Calculated properties

CsHF in No. 12, K_Cs, 1 in every 8 substituted by PBEsol -> lattice constant a 5.757 Å, lattice constant b 5.758 Å, lattice constant c 8.498 Å, mean distance from the doped site to its 5 nearest neighbours 2.702 Å, change in volume per atom -2.864 %
H4MnPO5F in P-1, Fe substituting for Mn, 1 in 4 by LDA+U -> net spin moment of the cell 19 μB, largest spin moment on one atom 4.656 μB